{"compound": "sixth intermediate in the aqueous cleavage of the Si-N bond of Si(NHSiH3)2F-NHSiH3 (a cluster model of silicon nitride) by HF with H3O⁺", "system": "3 further explicit waters, etchant at 1 mol/L, its parts already together, associative path; at this point: adduct", "method": "B3LYP-D4/C-PCM", "Si-N distance (bond to the leaving group) [Å]": 1.937, "Si-O distance (new bond) [Å]": 1.718, "angle between the new bond and the bond to the leaving group [degrees]": 88}
{"compound": "third transition state in the aqueous cleavage of the Si-N bond of Si(NH2)2F-NHSiH3 (a cluster model of silicon nitride) by water (helped by NH4⁺)", "system": "3 further explicit waters, etchant at 1 mol/L, associative path; at this point: 2 H transfers", "method": "B3LYP-D4/C-PCM", "Si-N distance (bond to the leaving group) [Å]": 1.721, "magnitude of the imaginary frequency [cm-1]": 970}